formula  case  theory  remark  result
gas-phase abstraction Ru(cod)(CO)3 + NH2 → Ru(cyclo[CH2CH2CHCHCH2CHCHCH])(CO)3 + NH3  cod: 1,5-cyclooctadiene  PBE0-D3(BJ)//ωB97X-D3(BJ)  the same calculation in ωB97M-V missed its lab check on activation energies  activation enthalpy at 298 K (from separated reactants, doublet path) -5.5 kJ/mol
gas-phase protolysis WH2Cp2 + (CH3)3CNH2 → WH((CH3)3CNH)Cp2 + H2  -  ωB97M-V//ωB97X-D3(BJ)  this method missed its lab check on activation energies  activation enthalpy at 298 K (from separated reactants, singlet path) 267.6 kJ/mol